First-principles data

[LDA on r²SCAN+rVV10 geometries] unsupported (111) nanosheet comprising 6 cationic layers of orthorhombic Pca21-Hf₀.₅Zr₀.₅O₂, polar axis c, Hf and Zr in alternating planes, 1×2 cell, with 2 OH⁻ on the positive face and 2 H⁺ on the negative face, doped with 2 La for Hf and 1 O vacancy per 91 Å² cell, dopants in the outermost cation layer at the positive face (remark: the same calculation in r2SCAN+rVV10 missed its lab check; includes a lasting rearrangement of the host): segregation energy from the film's middle (negative if favorable) = -2.335 eV per La
[r²SCAN] rearranged form of amorphous InGaZnO4 with OH, then modified (added HCl: 3.4 per nm²), recoil ejection of ZnCl from the surface, kick along the outward normal to the group ZnCl as a whole, which has 2 Zn-O bonds to the surface and whose Zn lies 1.08 Å below the highest atom, 1.16 nm² cell at 0 K (remark: not checked against measurements; a learned potential made the glass): frozen-atom removal energy (to take neutral ZnCl far away with every atom frozen) = 6.15 eV
[r²SCAN on r²SCAN+rVV10 geometries] pristine TiN(100), surface Ti atom (bonded to H and 5 N, and to Si of the adsorbate; 0.1 Å below the adsorbate-free surface's top heavy atom) beside the adsorbed product of the step SiH4 → SiH3* + H*, adsorbed at an areal density of 0.86/nm² (remark: the program warned about the relaxation's electronic state; the product may have lower forms): Bader charge of Ti (ground state) = 1.84 e, Bader charge of Ti (with the core hole, counting its charge) = 1.46 e
[HSE] V_Ga near the SiO₂/GaN(11̄00) interface, depth 6.3 Å in GaN from interface 1, 4 N nearest neighbours (remark: one site in one model; this method missed its lab check): vertical level above valence band of GaN (charge 0 to -1) = 1.99 eV, relaxation energy after the vertical transition (charge 0 to -1) = 0.54 eV, vertical level above valence band of GaN (charge -1 to 0) = 0.95 eV, relaxation energy after the vertical transition (charge -1 to 0) = 0.49 eV, mass-weighted displacement ΔQ between the charge states (0/-1) = 2.0 amu^½ Å
[HSE06 on r²SCAN geometries] amorphous In-Zn oxide (In:Zn = 1:2), O atom (bonded to 2 In and 2 Zn; 3.36 Å from the defect) (the higher in coupling of 2 such) at an O vacancy (charge +2; the missing O was bonded to 2 In and 2 Zn; nearest metals Zn at 2.3 Å, Zn at 2.3 Å, In at 2.7 Å, In at 3.0 Å and Zn at 3.0 Å) (remark: such values missed their lab check; a learned potential made the glass): quadrupole coupling C_Q of ¹⁷O = 2.13 MHz
[DD-r²SCAN] beta-silicon nitride, C-on-Si substitution paired with a Ge-on-Si substitution, most favourable atomic arrangement for each defect charge (remark: not checked against measurements): relaxation volume (charge 0) = -7.1 Å³, slope of the formation energy with tensile biaxial strain in the (001) plane (charge 0) = 184 meV/%, slope of the formation energy with tensile strain under uniaxial stress along [100] (charge 0, minimum over orientations) = 38 meV/%, slope of the formation energy with tensile strain under uniaxial stress along [100] (charge 0, maximum over orientations) = 65 meV/%
[DD-r²SCAN] cubic scandium oxide, Sc vacancy defect, Sc site with O coordination number 6 and average bond distance 2.12 Å, supercell moment 1 μB for charge +2, 0 μB for charge +1 (remark: the same atoms are lower as another defect; the spin is unsure; may be a broken-symmetry spin state; such values missed their lab check): relaxation energy (charge +2, from the geometry of charge +1) = 1.24 eV, Huang Rhys factor (charge +2, from the geometry of charge +1) = 25, effective phonon energy (charge +2, along the +2/+1 configuration coordinate) = 44 meV, relaxation energy (charge +1, from the geometry of charge +2) = 1.37 eV, Huang Rhys factor (charge +1, from the geometry of charge +2) = 26, effective phonon energy (charge +1, along the +2/+1 configuration coordinate) = 49 meV
[DD-r²SCAN] anatase (titanium dioxide), N-on-O substitution, net magnetization 1 μB (q = +2), 0 μB (q = +1), metastable geometry for q = +2 (remark: one charge is never the lowest (negative U); the host also self-traps holes; from an extrapolated curve; such barriers missed their lab check, and real ones can be far lower): classical capture barrier from the configuration-coordinate curves (hole capture at charge +1) = 0.33 eV
[r²SCAN ΔSCF on r²SCAN+rVV10 geometries] monoclinic HfO₂ with a fluorinated (001) face carrying bridging fluorine at an areal density of 7.6 nm⁻², O atom (bonded to C, and to Hf of the surface; accepting an H bond from O) of intact adsorbed acetylacetone (enol), adsorbed at an areal density of 0.95/nm² (remark: not checked against measurements; one of several forms of this termination; the surface is metastable, as it has a lower form): core-level O 1s binding-energy shift (relative to O bonded to C in gaseous Hacac) = 1.10 eV, initial-state part of the O 1s shift (relative to O bonded to C in gaseous Hacac) = 2.29 eV, final-state (screening) part of the O 1s shift (relative to O bonded to C in gaseous Hacac) = -1.19 eV
[ωB97M-V/SMD//B3LYP-D4] third transition state (TS3) in the mechanism by which HF breaks the Ge–O bond of Ge(OH)₃-OGe(OH)₃ (a cluster representing GeO₂) in water, 6 further explicit waters, etchant at 1 mol/L, associative path; at this point: Ge-O breaks: Ge-O Wiberg bond order (bond to the leaving group) = 0.08, intrinsic atomic orbital charge on the central Ge = 1.82 e, intrinsic atomic orbital charge on the leaving O = -0.85 e
[HSE06 ΔSCF on r²SCAN+rVV10 geometries] hydroxylated hexagonal La2O3(0001), with 10.0 OH per nm², surface O atom (bonded to 3 La, and to Ti of the adsorbate; 1.0 Å below the adsorbate-free surface's top heavy atom) beside the adsorbed product of the step O-H* + TiCl4 → O-TiCl3* + HCl, coverage 0.83 per nm² (remark: its lab check passed, but had no case like this; one of several forms of this termination; the surface is metastable, as it has a lower form; the product may have lower forms; a little less sure, as it converged slowly): core-level O 1s binding energy (from the vacuum level of the adsorbate-free surface, calibrated to one measured line) = 533.54 eV
[LAK on r²SCAN geometries] F-43m InP containing 3.1×10²⁰ cm⁻³ of Hg_In defects (1.56% of In sites), periodic dopant array, charge state q = 0, cell fixed to the undoped r2SCAN+rVV10 lattice, no SOC (remark: not checked against measurements): Fermi level below the valence band edge (undoped host with as many holes in jellium) = 0.105 eV
[DD-r²SCAN] gallium arsenide, interstitial Fe, net magnetization 4 μB (q = +2), 3 μB (q = +1), metastable geometry for q = +1: mass-weighted displacement ΔQ between the charge states (+2/+1) = 2.30 amu^½ Å, largest displacement of an atom between the charge states (+2/+1) = 0.16 Å
[r²SCAN+rVV10] MgCl2(10-14), reaction Mg(acnac)2* → Mg vacancy + Mg(acnac)2(g) (acnac = 4-iminopent-2-en-2-olate) at a top Mg atom (originally bonded to 5 Cl), 1.56 nm² cell (remark: not checked against measurements): desorption energy of the etch product = 2.57 eV
[GGA-PBEsol] Ga diffusion along the Σ7 (21-30)[0001] symmetric tilt grain boundary in hcp Ru (remark: the same calculation in r2SCAN missed its lab check; may depend on the cell's width): migration barrier of the pair of substitutional Ga and a vacancy on Ru sites (along [0001]) = 2.02 eV, migration barrier of the Ga interstitial or interstitialcy (along [0001]) = 1.17 eV, migration barrier of the Ga interstitial or interstitialcy (along [4-510]) = 3.47 eV
[r²SCAN+rVV10] Si₅₂N₅₆H₁₆ model of Si-rich a-SiN:H with 13% hydrogen content, reaction Si-H + H2 → Si-H + H2 of one molecule with one Si-H bond, at one 1.49 Å bond picked for a low transition state, with the attacked Si bonded to 1 H, 2 N and 1 Si, and the leaving H to 1 Si, with the molecule beside it, before it reacts (remark: the glass is a bond-switching model): distance from the attacked Si to the leaving H = 1.49 Å, distance from the attacked Si to the molecule's attacking H = 3.31 Å, distance from the molecule's attacking H to the transferred H = 0.75 Å, distance from the leaving H to the transferred H = 2.82 Å